DFT results

pristine (0001) facet of β-phase Si$_{3}$N$_{4}$, surface Si atom (bonded to 3 N, and to N of the adsorbate; 0.3 Å below the adsorbate-free surface's top heavy atom) beside intact adsorbed N2O, coverage 0.67 per nm² by PBEsol ΔSCF on r2SCAN+rVV10 geometries (remark: its lab check passed, but had no case like this; the surface is metastable, as it has a lower form) => core-level Si 2p3/2 binding energy (from the vacuum level of the adsorbate-free surface, calibrated to one measured line) 107.24 eV, core-level Si 2p3/2 binding-energy shift (relative to the substrate's own line) 0.52 eV
Cl-terminated Si(111) (one Cl per top-layer Si atom), surface Si atom (bonded to 3 Si, and to O of the adsorbate; 3.0 Å below the adsorbate-free surface's top heavy atom; one of 2 alike) beside reacted RuO4 (split into ClO2Ru (with Cl from the slab, on Si) and 2 × O (on Si)), coverage 0.87 per nm² by PBEsol ΔSCF on r2SCAN+rVV10 geometries (remark: its lab check passed, but had no case like this; other products may be lower) => core-level Si 2p3/2 binding energy (from the vacuum level of the adsorbate-free surface, calibrated to one measured line) 105.54 eV, core-level Si 2p3/2 binding-energy shift (relative to the substrate's own line) 0.40 eV
bare NiSi(010), in the setting Pnma, whose b is the shortest axis, surface Si atom (bonded to 4 Ni and Si, and to O of the adsorbate; level with the adsorbate-free surface's top heavy atom) beside intact adsorbed SiMe3(OH), coverage 0.89 per nm² by r2SCAN ΔSCF on r2SCAN+rVV10 geometries (remark: its lab check passed, but had no case like this; the thin slab distorts; the surface is metastable, as it has a lower form) => core-level Si 2p3/2 binding energy (from the Fermi level, calibrated to one measured line) 100.07 eV, core-level Si 2p3/2 binding-energy shift (relative to the substrate's own line) 0.51 eV, initial-state part of the Si 2p3/2 shift (relative to the substrate's own line) 0.37 eV, final-state (screening) part of the Si 2p3/2 shift (relative to the substrate's own line) 0.14 eV
clean p(2×2)-reconstructed Si$_{0.5}$Ge$_{0.5}$(100) surface with asymmetric dimers, surface Si atom (bonded to 3 Ge, and to N of the adsorbate; 0.3 Å below the adsorbate-free surface's top heavy atom) beside intact adsorbed SiMe3(NHSiMe3), coverage 0.82 per nm² by PBEsol ΔSCF on r2SCAN+rVV10 geometries (remark: its lab check passed, but had no case like this; one random arrangement of the alloy) => core-level Si 2p3/2 binding energy (from the vacuum level of the adsorbate-free surface, calibrated to one measured line) 105.03 eV, core-level Si 2p3/2 binding-energy shift (relative to the substrate's own line) 0.74 eV